Computed values

| Formula | Symmetry | Case | Theory | Remark | Result |
|---|---|---|---|---|---|
| c-elemental silicon | - | interstitial iron neighboring interstitial hydrogen, charge +1, Cs symmetry, local vibrational mode: the highest of 2, mainly a stretch of Si-H | RPBE at r²SCAN's lattice | - | harmonic vibrational frequency (64-site supercell, single k-point) 1266 1/cm |
| (0001) surface of β-Si3N4 bearing 6.0 NH2 and 6.0 NH per square nanometer | - | band of the symmetric N-H stretch of weakly hydrogen-bonded NH2 bonded to Si (2 modes per cell) at the reacting site after the step N-H* + Hf(MeCp)2Me(OMe) → N-Hf(MeCp)2(OMe)* + CH4, 1.5 nm² cell | r²SCAN+rVV10 | such values missed their lab check in r2SCAN+rVV10; the product may have lower forms | intensity-weighted mean harmonic frequency 3487 1/cm; harmonic wavenumber ν̃ of the deuterated analogue (D instead of H) 2520 1/cm |
| ferroelectric orthorhombic hafnium(IV) oxide | - | carbon at the oxygen position neighboring interstitial hydrogen, charge -3, at a 4-fold site of O, C1 symmetry, local vibrational mode: the highest of 4 | PBEsol at r²SCAN's lattice | - | mode frequency (harmonic) 1465 1/cm |
| diamond-cubic germanium | - | gallium substitutional neighboring a phosphorus substitutional, at the measured lattice, charge 0, C3v symmetry, local vibrational mode: the highest of 2, 2-fold degenerate | RPBE | - | harmonic vibrational frequency (64-site supercell, single k-point) 344 1/cm |
| gaseous TiClBr2⁻ | - | triplet, anion of: dibromochlorotitanium | ωB97X-D3(BJ) | - | harmonic frequency ω_1 (of 6 modes, lowest first) 59 1/cm; harmonic frequency ω_2 (of 6 modes, lowest first) 67 1/cm; harmonic frequency ω_3 (of 6 modes, lowest first) 90 1/cm; harmonic frequency ω_4 (of 6 modes, lowest first) 208 1/cm; harmonic frequency ω_5 (of 6 modes, lowest first) 292 1/cm; harmonic frequency ω_6 (of 6 modes, lowest first) 382 1/cm |
| cubic scandium sesquioxide | - | interstitial hydrogen, charge +1, C1 symmetry, local vibrational mode: the highest of 3, mainly a stretch of O-H | HSE06 at r²SCAN's lattice | rough, as the stretch pulls hard on its neighbours | mode frequency (harmonic) 3166 1/cm |
| hexagonal gallium mononitride | - | gallium vacancy neighboring interstitial hydrogen, charge -1, C1 but nearly Cs symmetry, local vibrational mode: the 2nd highest of 4, a bend or wag of H across its bond to N | DFT-r2SCAN | - | mode frequency (harmonic) 1053 1/cm; wavenumber ν̃ in the harmonic approximation for ²H on the defect's H site 791 1/cm; harmonic frequency ω with nitrogen-15 substituted for one nitrogen-14 atom at a distance of 1.03 Å from the defect's hydrogen 1051 1/cm |
| alpha-quartz silicon(IV) oxide | P3_221 | carbon at the silicon position neighboring interstitial hydrogen, charge +1, C1 symmetry, local vibrational mode: the highest of 6, mainly a stretch of O-H | RPBE at r²SCAN's lattice | - | mode frequency (harmonic) 3626 1/cm |
| zinc-blende GaAs | F-43m | B on Ga's site next to interstitial H, charge 0, C3v symmetry, local vibrational mode: the 4th highest of 4 | DFT-r2SCAN | - | mode frequency (harmonic) 494 1/cm; wavenumber ν̃ in the harmonic approximation for ²H on the defect's H site 477 1/cm; harmonic LVM frequency for ¹⁰B instead of ¹¹B at the defect B site 515 1/cm |
| hydroxyl-covered wurtzite-type ZnO(0001) with 5.6 bridged OH groups per nm² | - | band of the rock of CH3 bonded to Si (mixed with the antisymmetric Si-C stretch of CH3 bonded to Si; the 3rd highest in wavenumber of 3 such; 2 modes per cell) at the reacting site after the step O-H* + SiMe3(NMe2) → O-SiMe3* + HNMe2, 1.1 nm² cell | r²SCAN+rVV10 | such values missed their lab check in r2SCAN+rVV10; the slab has an unscreened polarization field; the product may have lower forms | intensity-weighted mean harmonic frequency 659 1/cm; harmonic wavenumber ν̃ of the deuterated analogue (D instead of H) 515 1/cm |
| α-aluminum(III) oxide | R-3c | carbon at the aluminum position, charge +1, C3 symmetry, local vibrational mode: the highest of 2, 2-fold degenerate | PBEsol at r²SCAN's lattice | its lab check passed, but had no case like this | mode frequency (harmonic) 1390 1/cm |
| 4H-SiC | P63mc | C on Si's site next to F on C's site, 4H polytype, charge +3, Cs symmetry, local vibrational mode: the highest of 2 | HSE06 at r²SCAN's lattice | - | mode frequency (harmonic) 1051 1/cm |